Calculated properties

- one sulfur atom introduced into the amorphous Ti₄₂Si₈N₅₀ structure, mean over cells: r2SCAN on a learned potential's geometries (remark: a learned potential made the glass) mean hop length along the easiest endless path 1.5 Å
- one fluorine atom introduced into the amorphous Ta₄N structure, mean over cells: r2SCAN on a learned potential's geometries (remark: a learned potential made the glass) mean hop length along the easiest endless path 1.6 Å